Computed values

Within TPSS, dinickel germanide [P63/mmc] is found to have a N(E) within ~0.2 eV of EF of 0.607 states/eV per atom.
Rb3Sb2Cl9 [P321] was studied in LDA, where its effective mass of electrons equals 0.88 m_0.